First-principles data

a-Ga-Zn-O (cation ratio Ga:Zn = 1:5), Zn atom (bonded to 4 O at 1.94 to 2.01 Å) (the lower in coupling of 2 such), defect-free quenched configuration #5; DFT-r2SCAN (remark: such values missed their lab check; a learned potential made the glass); ⁶⁷Zn quadrupole coupling C_Q (eQV_zz/h): 7.2 MHz; quadrupolar asymmetry parameter ηQ: 0.82